Computed values

With HSE06 hybrid DFT, we obtain for a substitutional lutetium impurity at the hafnium site complexed with a substitutional strontium impurity at the hafnium site (Lu$_\text{Hf}$–Sr$_\text{Hf}$) in baddeleyite-type HfO$_2$ (remark: the host may rearrange around Lu_Hf–Sr_Hf(-1)) a net spin moment (charge -1) of 0 μB. Calculations on a substitutional lithium impurity at the gallium site complexed with a substitutional silicon impurity at the gallium site (Li$_\text{Ga}$–Si$_\text{Ga}$) in β-Ga$_2$O$_3$ [C2/m] with HSE06 hybrid DFT yield a net spin moment (charge +1) of 2 μB, a net spin moment (charge 0) of 1 μB and a net spin moment (charge -1) of 0 μB. Calculations on a substitutional lanthanum impurity at the aluminum site complexed with a substitutional zinc impurity at the aluminum site (La$_\text{Al}$–Zn$_\text{Al}$) in sapphire (Al$_2$O$_3$) with HSE06 hybrid DFT yield a net spin moment (charge 0) of 1 μB and a net spin moment (charge -1) of 0 μB. Calculations on beryllium at an interstitial site (Be$_\text{i}$) in GaN with HSE06 hybrid DFT yield a net spin moment (charge +2) of 0 μB.